[HISS] Cl₄Zr [I4̄2m], at a pressure of 8 GPa: theoretical energy band gap = 5.57 eV
[HISS] CaSn₂ [P3̄m1], ε_[112̄0] = +1.5%, uniaxial: theoretical energy band gap = 0.00 eV
[HSE06 hybrid DFT] BaF₅Zn [C2/c]: theoretical energy band gap = 0.00 eV
[CAM-B3LYP] As₄GeMg₂Si [I4̄]: theoretical energy band gap = 4.40 eV
[HSE06 hybrid DFT] RbHgScF6 [P312], +2.4% uniaxial strain along [11-20]: theoretical energy band gap = 5.38 eV
[WC] CsNa₂RbSeTe [P4mm]: theoretical energy band gap = 1.90 eV
[HSE06 hybrid DFT] Cu₂MgSeSnTe₃ [Cm]: theoretical energy band gap = 0.93 eV
[HSE06 hybrid DFT] Ag₂Cu₂LaLuZn₆ [Imm2], (010) plane strained biaxially by +1.6%: theoretical energy band gap = 0.00 eV